DFT results

unsupported c-ZrO<sub>2</sub>(111) film (P-43m, 5 cation layers), each surface carrying 2 added H<sub>2</sub>O per 45 Å²
functional: r2SCAN+rVV10
remark: not checked against measurements; the film left that phase as it relaxed, and what it became depends on the search
surface excess stress per side of the slab, parallel to the 7.22 Å cell axis (negative if compressive): 2.40 N/m
half the slab's total excess 2D stress perpendicular to the 7.22 Å lattice vector (tensile positive): 3.34 N/m
magnitude of the excess stress σ<sub>xy</sub> per face (x along the 7.22 Å cell edge): 0.90 N/m